Calculations on the etch reaction ZnCl2(s) + 2 H2O(g) → Zn(OH)2(g) + 2 HCl(g) of ZnCl2(s) in Pna21 with ωB97M-V//r²SCAN+rVV10 (remark: only r2SCAN+rVV10 has a lab check's verdict) yield an overall reaction energy per atom removed of 3.55 eV.
With harmonic transition-state theory on optB88-vdW//rev-vdW-DF2, we obtain for CH3C(O)CHCCCH(a) → CH2C(O)CHCCCH(a) + H(a) on the Rh(100) facet (remark: the same calculation in rev-vdW-DF2 missed its lab check on barriers) a decadic logarithm of the forward rate coefficient in s⁻¹ at 200 °C of 8.4, a decadic logarithm of the forward rate coefficient in s⁻¹ at 300 °C of 9.1, a decadic logarithm of the forward rate coefficient in s⁻¹ at 400 °C of 9.6 and a lg(k_rev/s⁻¹) at 300 °C, site-normalised, unit coverages of 7.4.
Calculations on gaseous InMe3(C2H4) (name: (ethylene)trimethylindium) with G0W0@ωB97X-D3(BJ)//ωB97X-D3(BJ) (remark: not checked against measurements) yield an E_B of occupied level 2 (numbered from the HOMO, degenerate levels grouped) of 10.8 eV, an E_B of occupied level 3 (numbered from the HOMO, degenerate levels grouped) of 13.3 eV, an E_B of occupied level 4 (numbered from the HOMO, degenerate levels grouped) of 13.3 eV, an E_B of occupied level 5 (numbered from the HOMO, degenerate levels grouped) of 13.8 eV, an E_B of occupied level 6 (numbered from the HOMO, degenerate levels grouped) of 15.5 eV and an E_B of occupied level 7 (numbered from the HOMO, degenerate levels grouped) of 17.0 eV.
Calculations on an O atom (in CH3O; bonded to C, and to In of the surface) of the adsorbed product of the step MeOH → OMe* + H* (MeOH dissociates at a bond to H) on bare InP (110) substrate (adsorption density 0.68 nm⁻²) with r²SCAN+rVV10 (remark: the product may have lower forms) yield a r(O-C) of 1.41 angstrom, a bond length between adsorbate O and surface In of 2.02 angstrom and a height above the topmost non-hydrogen atom of the adsorbate-free surface of 1.3 angstrom.